Computed values

21R-SiC in R3m, rhombohedral, ε_[1$\bar{1}$00] = +1.5%, uniaxial; PBEsol; mean transverse strain -0.220 %
InGaSe$_2$ in P$\bar{6}$m2, hexagonal; PBE+D3(BJ); calculated band gap 0.42 eV
spinel ZnCr$_2$O$_4$, ferromagnetic; HSE03; calculated band gap 3.81 eV
beta-Ge$_3$N$_4$ in P6$_3$/m, hexagonal, ε_[1$\bar{1}$00] = +1.5%, uniaxial; PET-OMAD-S (machine-learned potential); volume 12.4 Å³/atom